{"formula": "amorphous oxide of Ga and Zn in the atomic ratio 5:1", "case": "Ga atom (bonded to 4 O; 3.95 Å from the defect) at an O vacancy holding one H (charge +1; as H on metal; the missing O was bonded to 3 Ga; nearest metals Ga at 1.8 Å, Ga at 1.8 Å, Ga at 2.0 Å, Zn at 2.9 Å and Ga at 3.0 Å)", "xc": "r²SCAN", "remark": "such values missed their lab check; a learned potential made the glass", "gallium-71 quadrupolar coupling C_Q [MHz]": 15.4, "electric field gradient asymmetry parameter": 0.48}
{"formula": "amorphous oxide of In and Ga in the atomic ratio 1:2", "case": "Ga atom (bonded to 5 O; 3.69 Å from the defect) at interstitial H (charge +1; as a hydroxyl; nearest metals Ga at 2.5 Å, Ga at 2.7 Å, Ga at 2.7 Å, In at 2.7 Å and Ga at 3.3 Å)", "xc": "LAK on r²SCAN geometries", "remark": "such values missed their lab check; a learned potential made the glass", "gallium-71 quadrupolar coupling C_Q [MHz]": -23.2}
{"formula": "amorphous Ga2O3", "case": "Ga atom (bonded to 4 O at 1.78 to 1.89 Å), defect-free, quenched sample 8", "xc": "LAK on r²SCAN geometries", "remark": "such values missed their lab check; a learned potential made the glass", "gallium-71 quadrupolar coupling C_Q [MHz]": -23.6}
{"formula": "amorphous oxide of In and Ga in the atomic ratio 1:5", "case": "Ga atom (bonded to 4 O; 3.88 Å from the defect) at interstitial H (charge -1; as H on metal; nearest metals Ga at 1.5 Å, Ga at 2.6 Å, Ga at 2.7 Å, In at 2.8 Å and Ga at 3.1 Å)", "xc": "LAK on r²SCAN geometries", "remark": "such values missed their lab check; a learned potential made the glass; usually not the lowest form at this charge; includes a lasting rearrangement of the glass", "gallium-71 quadrupolar coupling C_Q [MHz]": -16.7}